DFT results

TiVP$_{4}$O$_{14}$ in P1, triclinic by PBE+U (remark: doubtful: it includes the strain energy of another functional's geometry) => energy of mixing from VP2O7 and TiP2O7 in the P21 structure 0.575 meV/atom